ZrTi3O8 (space group No. 21), [001] axis strained uniaxially by +1.5% by DFT-PBEsol (remark: doubtful) => hole mass (harmonic mean over directions) 2.367 m_e